Formula	Functional	Average atomic basin volume of erbium from Bader analysis [Å³]	Average atomic basin volume of copper from Bader analysis [Å³]	Average atomic basin volume of indium from Bader analysis [Å³]
L21 ErCu2In	DFT (r2SCAN)	15.2	16.8	20.9